Calculated properties

Formula  Symmetry  Case  Functional  Result
FeMn₄  I4/m, No. 87  -  PBEsol  lattice constant a 5.550 Å; lattice constant c 3.429 Å; density 8.666 g/cm³; mean distance to the nearest neighbour 2.428 Å; shortest distance from Mn to its first shell of neighbours 2.420 Å; longest distance from Mn to its first shell of neighbours 2.505 Å
GeSbTe₃  R3m, No. 160  uniaxial strain ε = -0.8% along [11̄00]  r²SCAN+rVV10  lattice constant a 4.072 Å; lattice constant c 31.33 Å; density 6.357 g/cm³; mean distance to the nearest neighbour 2.916 Å; shortest distance from Te to its first shell of neighbours 2.784 Å; longest distance from Te to its first shell of neighbours 3.121 Å